Simulation summary

Task: estimate the HSE06 result for Na₂MoCl₆ (R3̄).
Answer: computed single-layer band gap 1.55 eV

Task: estimate the r²SCAN result for In at infinite dilution in ε-Ag₃Sn (Pmmn) (remark: it replaces Sn).
Answer: dissolution enthalpy under solute-saturated conditions -0.03 eV and volume change -2.1 Å³ per solute atom